ordered ZnSnSb0.5P1.5 [C2] | AMSET without the carriers' screening of phonons (r2SCAN's bands fitted to HSE06's, with spin-orbit coupling) | Seebeck coefficient calculated with AMSET at 600 K and a hole concentration of 10¹⁹ cm⁻³: 323 uV/K | polar optical phonon scattering rate of holes in the pure crystal at 600 K: 26.6 per ps | ratio of POP to total scattering rate for holes in the pristine crystal at T = 600 K: 87 %
Cu2HgSiTe2Se2 [Fmm2] | HSE06 | computed VBM–CBM gap: 0.7 eV